Computed values

## clean GaN(10-10) surface, reaction N2H4(g) → NH2* + NH2* (dissociative adsorption; NH2 goes to the Ga atom and NH2 to the N atom) at two top atoms that face each other across a trough (bare Ga and bare N), 1.32 nm² slab cell
r2SCAN+rVV10 results
new N-Ga bond length in the product: 2.09 Å
new N-N bond length in the product: 1.47 Å